Calculated properties

| formula | space group | case | theory | remark | result |
|---|---|---|---|---|---|
| amorphous In-Ga-Zn-O (In:Ga:Zn = 5:1:3) | - | Zn atom (neighbours O at 2.02, 2.03, 2.10, 2.16 and 2.42 Å; H at 1.74 Å; nearest metal Zn at 2.98 Å; 1.74 Å from the defect) at interstitial H (charge 0; as H on metal; nearest metals Zn at 1.7 Å, In at 2.7 Å, In at 2.9 Å, Zn at 2.9 Å and In at 3.5 Å) | HSE06 on r2SCAN geometries | a learned potential made the glass; the structure isn't a minimum in HSE06; this form is never the stable one in HSE06 | s-channel spin population in the atom's projector augmented-wave sphere 0.002 electrons; p component of the local spin magnetization in the PAW sphere 0.019 electrons; spin-up minus spin-down d occupation in the atom's PAW sphere 0.058 electrons |
| Al vacancy on Al-terminated θ-CuAl2(110) | - | top atoms shifted to the lowest form found in the cut's own cell | PBEsol + transition-state theory with r2SCAN vibrations | the same calculation in r2SCAN missed its lab check on pure metals' adatoms; the path runs obliquely to this direction | log10 of the defect diffusion coefficient in cm²/s at 300 °C perpendicular to [1-11] -9.0; lg(δD) for surface mass transport, δD in cm³/s, T = 100 °C, across [1-11], stoichiometric crystal -27.7; lg(δD) for surface mass transport, δD in cm³/s, T = 300 °C, across [1-11], stoichiometric crystal -21.7; lg(δD) for surface mass transport, δD in cm³/s, T = 400 °C, across [1-11], stoichiometric crystal -20.0 |
| pseudomorphic Mo on Al(111) | - | - | r2SCAN+rVV10 | - | lower principal epitaxial strain with respect to its own bcc (110) (positive = tensile) -10.3 %; larger principal misfit strain relative to its own bcc (110) (tensile positive) 9.9 %; lattice mismatch strain of the film against fcc (111) at the same volume per atom (positive if the film is stretched) 0.7 % |
| amorphous In-Zn-O with In:Zn = 1:3 | - | In atom (neighbours O at 2.13, 2.17, 2.18, 2.19 and 2.24 Å; nearest metal Zn at 3.06 Å; 4.44 Å from the defect) at an O vacancy (charge +1; the missing O was bonded to 1 In and 3 Zn; nearest metals In at 1.9 Å, Zn at 2.0 Å, Zn at 2.1 Å, Zn at 2.3 Å and Zn at 3.4 Å) | LAK on r2SCAN geometries | not checked against measurements; a learned potential made the glass; it may ionize in a larger cell; the isotropic part lacks core polarization; this form is never the stable one in HSE06 | isotropic hyperfine constant A_iso of ¹¹⁵In 59.4 MHz; smallest-magnitude principal value of the ¹¹⁵In hyperfine tensor 58.2 MHz; principal ¹¹⁵In hyperfine coupling constant of intermediate magnitude 58.7 MHz; largest-magnitude principal value of the ¹¹⁵In hyperfine tensor 61.5 MHz |
| unsaturated bond on a C atom bonded to three Si atoms, close to the interface of SiO2 on the polar faces of 4H-SiC, model 3 | - | 0.8 Å into the 4H-SiC from interface 2, the C face, (000-1), of 4H-SiC against SiO2, total charge 0, reaction: C• + H2 → C-H + H | LC-ωPBE + transition-state theory with a kT/h prefactor | one path at one site in one model; the same calculation in HSE06 missed its lab check | log10(k_reverse [s⁻¹]) at 125 °C, incl. ZPE 8.8; log10(k_reverse [s⁻¹]) at 400 °C, incl. ZPE 10.7 |
| gas-phase dissociation GeH3(OtBu) → GeH3 + OtBu | - | - | r2SCAN-D4//ωB97X-D3(BJ) | not checked against measurements | dissociation energy at 0 K 3.48 eV |
| isolated neutral He–Nb diatomic system | - | lowest electronic state found, relative to the separate atoms | scalar-relativistic MP2 | not checked against measurements | pair interaction energy at an interatomic distance of 0.7 Å 74.09 eV; pair interaction energy at an interatomic distance of 0.8 Å 46.86 eV; pair interaction energy at an interatomic distance of 0.9 Å 30.46 eV; pair interaction energy at an interatomic distance of 1 Å 19.88 eV; pair interaction energy at an interatomic distance of 1.1 Å 12.77 eV; pair interaction energy at an interatomic distance of 1.2 Å 8.036 eV |
| clean W(110) | - | ordered monolayer of the sulfonic acid C8H18O3S (R-SO3H → RSO3* + ½ H2, R = octyl), 4.72 molecules per nm², 1 per cell | r2SCAN+rVV10 on rev-vdW-DF2 geometries | this kind of calculation missed its lab check; such changes were mostly too negative | ΔΦ -3.60 eV |
| low-density amorphous InGaZnO4 (5.53 g/cm³) with an O vacancy | - | 168-atom sample no. 6 | HSE06 + transition-state theory with r2SCAN prefactors | a learned potential made the glass; not checked against measurements | log10 D (cm²/s) at 100 °C, q = +2 -19.4; log10 D (cm²/s) at 200 °C, q = +2 -15.7; log10 D (cm²/s) at 300 °C, q = +2 -13.2; log10 D (cm²/s) at 400 °C, q = +2 -11.5 |
| clean Cu2O(111) | - | surface Cu atom (bonded to O, and to Cl of the adsorbate; 0.6 Å below the adsorbate-free surface's top heavy atom) beside reacted HCl (split into Cl (on Cu) and H (on O)), coverage 0.81 per nm² | r2SCAN ΔSCF on r2SCAN+rVV10 geometries | its lab check passed, but had no case like this; another termination may be more stable; the surface is metastable, as it has a lower form; includes a rearrangement of the slab; its calibration, in a metal, may not carry over; other products may be lower; less sure for a transition metal in a compound | Cu 2p3/2 core-electron binding energy (CEBE) from the adsorbate-free substrate's vacuum level on a scale anchored to one measured line 937.62 eV |
| Ruddlesden-Popper Sr2HfO4 | - | (001) film at 0% biaxial strain, space group P42/ncm | DFT-LDA | not checked against measurements | strain energy E_strain relative to the zero-stress cell 0.0 meV per formula unit; average in-plane stress (tensile positive) 0.0 GPa |
| the first transition state in the aqueous cleavage of the Si-O bond of SiF2-O in the ring SiF2O(SiH2O)4 (a cluster model of SiO2) by HF | - | 3 further explicit waters, etchant at 1 mol/L, associative path; at this point: Si-F forms and H transfer | B3LYP-D4/C-PCM | - | interatomic distance r(Si-O) for the bond to the departing group 1.607 Å; modulus of the imaginary frequency ωi 219 cm-1; d(Si–F) of the forming bond 2.333 Å; entering group–reaction centre–leaving group angle 81 degrees |
| bare NiSi(010), in the setting Pnma, whose b is the shortest axis | - | F atom (in F5W; bonded to W; F-W 1.91 Å; one of 3 alike) of reacted WF6 (split into F5W (on Si) and F (on Si)), coverage 0.89 per nm² | r2SCAN ΔSCF on r2SCAN+rVV10 geometries | not checked against measurements; the thin slab distorts; the surface is metastable, as it has a lower form; other products may be lower | F 1s CLS vs. W-bonded F in gas-phase WF6 (WF of the adsorbate-free surface added) -4.35 eV; initial-state contribution to the F 1s core-level shift relative to F bonded to W in gas-phase WF6, with the work function of the adsorbate-free surface added -1.36 eV; final-state contribution to the F 1s core-level shift relative to F bonded to W in gas-phase WF6, with the work function of the adsorbate-free surface added -2.99 eV |
| NiSi2 | Fm-3m, No. 225 | isolated 0.31 nm thick (111) slab, 3 atomic layers, both faces Si-terminated and cut 0.78 Å above the next Ni layer | r2SCAN meta-GGA | - | optimized spacing between layers 1 and 2, counted from the top surface 0.549 Å; optimized spacing between layers 2 and 3, counted from the top surface 0.549 Å |
| amorphous SiO2 with 4.1 OH groups/nm² | - | Al atom (bonded to 3 N, and to O of the surface) of intact adsorbed Al(NMe2)3, coverage 0.69 per nm² | HSE06 ΔSCF on r2SCAN+rVV10 geometries | not checked against measurements; one small patch, and a learned potential made the glass; the surface is metastable, as it has a lower form; at best metastable, as a reacted form is lower | core-level Al 2p3/2 binding-energy shift (relative to Al bonded to 3 N in gaseous Al(NMe2)3) 0.69 eV |
| Sc-substituted AlN in the zinc blende structure, with a Sc cation site fraction of 16.7% | - | stress-free, one quasi-random Al40Sc8N48 cell | DFT (PBEsol) | - | unit-cell dimension a 4.455 Å |
| aqueous [Pt(C3H4N2)(OH)(H2O)2]⁺ ion | - | square planar, singlet, ligand bound by 1 ring N, protonated at ring N; ligand, in any protonation state: imidazole | ωB97M-V/SMD//B3LYP-D4 with no outer waters | - | HOMO energy level (E_HOMO) -9.230 eV; energy of the lowest unoccupied molecular orbital (which may be diffuse) 0.548 eV; implicit solvation energy -294.4 kJ/mol; dipole moment μ about the centre of mass 6.92 D |
| clean Mo(110) | - | C atom (in C10H24MoN3; bonded to N and 3 C; one of 2 alike) of reacted Mo(NtBu)2(NMe2)2 (split into C10H24MoN3 (on Mo) and C2H6N (on Mo)), coverage 0.65 per nm² | r2SCAN on r2SCAN+rVV10 geometries | other products may be lower | Q_Bader of C (ground state) 0.37 e; Bader charge on core-ionised C, counting the hole's positive charge -0.70 e; change in adsorbate Bader electron population from the ground state to the core-hole state (overestimates electron transfer) 0.67 |
| sublimation Ga2(C2H4S2)2(Me)2(s) → Ga2(C2H4S2)2(Me)2(g) (C2H4S2 has SMILES [S-]CC[S-]) | - | molecular crystal, space group P-1, 1 formula unit per primitive cell | r2SCAN-D4//rev-vdW-DF2 | the same calculation in rev-vdW-DF2 missed its lab check on differences between like compounds; a free molecule has an imaginary mode | energy of sublimation in the static-lattice approximation 132.5 kJ/mol; ΔH_subl at T = 298 K 125.7 kJ/mol; DFT-D4 dispersion term in the electronic sublimation energy 73.9 kJ/mol |
| electron-induced dipolar dissociation of gaseous C2H5I into I⁻ and C2H5⁺ | - | parent molecule: iodoethane | PBE0-D3(BJ)//ωB97X-D3(BJ) | not checked against measurements | 0 K thermochemical threshold energy 7.52 eV |
| amorphous form of In2O3 | - | In atom (bonded to 5 O at 2.08 to 2.21 Å) (the 2nd highest in coupling of 3 such), defect-free, quenched sample 1 | r2SCAN meta-GGA | such values missed their lab check, which had only other elements; a learned potential made the glass | QCC C_Q for In-115 149 MHz; quadrupolar asymmetry parameter ηQ 0.46 |
| Re | P63/mmc, No. 194 | Al in solid solution | RPBE on r2SCAN geometries | the same calculation in r2SCAN missed its lab check on differences between solutes | equilibrium vacancy-mechanism diffusion activation energy Q, measured from its lowest-energy site 4.58 eV |
| an adlayer of atomic N on Ru/Si-terminated CsCl-type RuSi(110) | - | 0.97 nm² cell | rev-vdW-DF2 | the surface itself rearranges | Φ(θ = 6.2 nm⁻²) 5.84 eV; average net Bader charge on each adsorbate at 6.2 nm^-2 -1.71 e; Φ(θ = 8.2 nm⁻²) 5.86 eV; average net Bader charge on each adsorbate at 8.2 nm^-2 -1.63 e; Φ(θ = 12.3 nm⁻²) 5.96 eV; average net Bader charge on each adsorbate at 12.3 nm^-2 -1.69 e |
| gaseous CaCl | - | name: calcium monochloride | CCSD(T)//ωB97X-D3(BJ) | not checked against measurements | IE_v 6.06 eV; AIE 6.01 eV; vertical first electron affinity 1.23 eV; adiabatic electron affinity (EA_a) 1.30 eV; anion vertical electron detachment energy (VEDE) 1.32 eV |